Compound, Space group, Case, Functional, Result, measured
Zn5S3Se2, R3m, -, GGA-PBEsol, unit-cell parameter a 3.865 Å; length of lattice vector c 47.48 Å; mass density 4.713 g/cc; average nearest-neighbor distance ⟨dNN⟩ 2.350 Å; min. S–1NN distance 2.315 Å; longest S bond length in the first coordination shell 2.350 Å, -
C3HfMoTa, "C2/c, monoclinic", +1% uniaxial strain along [010], GGA-PBE, unit-cell parameter a 5.498 Å; unit-cell edge length b 9.618 Å; length of lattice vector c 5.487 Å; mass density 11.94 g/cc; average nearest-neighbor distance ⟨dNN⟩ 2.224 Å; min. C–1NN distance 2.210 Å, -
GeO6Si2, "C222, orthorhombic", +2% biaxial strain in the (010) plane, GGA-PBEsol, unit-cell parameter a 5.246 Å; unit-cell edge length b 8.823 Å; length of lattice vector c 5.782 Å; mass density 2.789 g/cc; average nearest-neighbor distance ⟨dNN⟩ 1.638 Å; min. Si–1NN distance 1.625 Å, -
AsBiGa2, "P-4m2, tetragonal", at 2 GPa, r²SCAN, unit-cell parameter a 5.234 Å; length of lattice vector c 3.200 Å; mass density 8.017 g/cc; average nearest-neighbor distance ⟨dNN⟩ 2.706 Å; min. Bi–1NN distance 2.872 Å; longest Bi bond length in the first coordination shell 3.305 Å, -
Co2Ni3Si10, "Immm, orthorhombic", -3% uniaxial strain along [100], r²SCAN, unit-cell parameter a 3.657 Å; unit-cell edge length b 5.440 Å; length of lattice vector c 18.86 Å; mass density 5.086 g/cc; average nearest-neighbor distance ⟨dNN⟩ 2.289 Å; min. Co–1NN distance 2.280 Å, -
S4WZr, "P-6m2, hexagonal", -1.5% biaxial strain in the (0001) plane, PBE+D3(BJ), unit-cell parameter a 3.284 Å; length of lattice vector c 12.12 Å; mass density 5.917 g/cc; average nearest-neighbor distance ⟨dNN⟩ 2.474 Å; min. Zr–1NN distance 2.512 Å; longest Zr bond length in the first coordination shell 2.512 Å, -
Ba3O6W, "R-3, rhombohedral", +1.6% biaxial strain in the (0001) plane, r²SCAN, unit-cell parameter a 10.49 Å; length of lattice vector c 11.80 Å; mass density 6.134 g/cc; average nearest-neighbor distance ⟨dNN⟩ 2.154 Å; min. W–1NN distance 1.948 Å; longest W bond length in the first coordination shell 1.957 Å, -
HfTiO4, Pmc21, -, GGA-PBEsol, unit-cell parameter a 3.849 Å; unit-cell edge length b 9.296 Å; length of lattice vector c 6.130 Å; mass density 4.396 g/cc; average nearest-neighbor distance ⟨dNN⟩ 1.891 Å, HfTiO4 (Pbcn): density 7.21 g/cm³
N2OZr2, "P21/m, monoclinic", -3% biaxial strain in the (001) plane, GGA-PBE, unit-cell parameter a 4.192 Å; unit-cell edge length b 3.373 Å; length of lattice vector c 8.970 Å; mass density 5.999 g/cc; average nearest-neighbor distance ⟨dNN⟩ 2.059 Å; min. Zr–1NN distance 1.994 Å, -
Ba2Cu2PSb, "P-6m2, hexagonal", -, GGA-PBEsol, unit-cell parameter a 4.347 Å; length of lattice vector c 9.364 Å; mass density 6.008 g/cc; average nearest-neighbor distance ⟨dNN⟩ 2.784 Å; min. Cu–1NN distance 2.510 Å; longest Cu bond length in the first coordination shell 2.510 Å, -
Ga4TeSe2S, Cm, +1.2% biaxial strain in the (001) plane, rev-vdW-DF2, unit-cell parameter a 11.04 Å; unit-cell edge length b 6.424 Å; length of lattice vector c 7.749 Å; mass density 5.049 g/cc; average nearest-neighbor distance ⟨dNN⟩ 2.562 Å; min. Se–1NN distance 2.472 Å, -
Ca2Cd6GeSi, "P4mm, tetragonal", -2.4% uniaxial strain along [001], GGA-PBEsol, unit-cell parameter a 6.238 Å; length of lattice vector c 5.864 Å; mass density 6.223 g/cc; average nearest-neighbor distance ⟨dNN⟩ 2.749 Å; min. Ge–1NN distance 2.552 Å; longest Ge bond length in the first coordination shell 2.743 Å, -
WZ AsIn, -, at 0.5 GPa, GGA-PBE, "unit-cell parameter a 4.356 Å; length of lattice vector c 7.157 Å; mass density 5.359 g/cc; average nearest-neighbor distance ⟨dNN⟩ 2.671 Å; ⟨dNN⟩ (As site, 4-fold coordination) 2.673 Å", "AsIn (wurtzite, P63mc) at ambient pressure: a = 4.274 Å; AsIn (zincblende, F-43m) at ambient pressure: density 5.667 g/cm³"
BiGe2SbTe5, "R3m, rhombohedral", at 1.5 GPa, rev-vdW-DF2, unit-cell parameter a 4.216 Å; length of lattice vector c 52.66 Å; mass density 6.846 g/cc; average nearest-neighbor distance ⟨dNN⟩ 2.956 Å; min. Ge–1NN distance 2.822 Å; longest Ge bond length in the first coordination shell 2.829 Å, -
Bi2Sn3, "Pn-3m, cubic", +1.5% uniaxial strain along [111], GGA-PBE, unit-cell parameter a 7.320 Å; mass density 6.558 g/cc; average nearest-neighbor distance ⟨dNN⟩ 3.168 Å; min. Bi–1NN distance 3.167 Å; longest Bi bond length in the first coordination shell 3.176 Å; avg. transverse strain εT -0.795 %, -
VSn3S8, P2/m, -, PBE+D3(BJ), unit-cell parameter a 6.302 Å; unit-cell edge length b 3.568 Å; length of lattice vector c 11.24 Å; mass density 4.359 g/cc; average nearest-neighbor distance ⟨dNN⟩ 2.490 Å; conventional unit cell angle β 90.20 °, -
InGaPAs, R3m, -, GGA-PBEsol, unit-cell parameter a 4.069 Å; length of lattice vector c 20.13 Å; mass density 5.013 g/cc; average nearest-neighbor distance ⟨dNN⟩ 2.469 Å, -
4H-Au, -, -1.5% uniaxial strain along [0001], GGA-PBEsol, unit-cell parameter a 2.908 Å; length of lattice vector c 9.431 Å; mass density 18.95 g/cc; average nearest-neighbor distance ⟨dNN⟩ 2.894 Å; min. Au–1NN distance 2.894 Å; longest Au bond length in the first coordination shell 2.908 Å, "unstrained Au (fcc, Fm-3m): density 19.29 g/cm³ (293 K)"
ordered Ta0.4Nb0.6N, "P-6m2, hexagonal", +1.2% biaxial strain in the (0001) plane, GGA-PBEsol, unit-cell parameter a 2.966 Å; length of lattice vector c 14.26 Å; mass density 10.87 g/cc; average nearest-neighbor distance ⟨dNN⟩ 2.225 Å; min. Ta–1NN distance 2.222 Å; longest Ta bond length in the first coordination shell 2.231 Å, -
Co3InGaO6, Cm, -, PBE+U, unit-cell parameter a 5.803 Å; unit-cell edge length b 3.351 Å; length of lattice vector c 13.93 Å; conventional unit cell angle β 98.00 °, -
Ti2HfMoC4, P2/m, +2.4% uniaxial strain along [001], GGA-PBE, unit-cell parameter a 5.381 Å; unit-cell edge length b 3.109 Å; length of lattice vector c 5.546 Å; mass density 7.949 g/cc; average nearest-neighbor distance ⟨dNN⟩ 2.197 Å; min. Mo–1NN distance 2.210 Å, -
AgCuNa2O4, "Amm2, orthorhombic", +0.5% biaxial strain in the (100) plane, GGA-PBE, unit-cell parameter a 5.658 Å; unit-cell edge length b 3.756 Å; length of lattice vector c 11.20 Å; mass density 3.927 g/cc; average nearest-neighbor distance ⟨dNN⟩ 2.014 Å; min. Na–1NN distance 2.362 Å, -
Na4O3Sn, "Cc, monoclinic", -, r²SCAN, unit-cell parameter a 5.784 Å; unit-cell edge length b 16.58 Å; length of lattice vector c 5.851 Å; mass density 3.260 g/cc; average nearest-neighbor distance ⟨dNN⟩ 2.165 Å; conventional unit cell angle β 110.1 °, -
Ge2HfO8Zr, "I-4, tetragonal", +3% biaxial strain in the (001) plane, GGA-PBE, unit-cell parameter a 5.048 Å; length of lattice vector c 10.39 Å; mass density 6.814 g/cc; average nearest-neighbor distance ⟨dNN⟩ 1.883 Å; min. Hf–1NN distance 2.198 Å; longest Hf bond length in the first coordination shell 2.254 Å, -